| Crystal | Symmetry | Method | Remark | Formation energy referenced to the Amm2 phases of La₂AlGa and La₂AlGe [meV per atom] |
|---|---|---|---|---|
| La₆Al₃Ga₂Ge | C2, no. 5 | HSE06 | doubtful: the cell and its end members may not have kept one structure | -3.891 |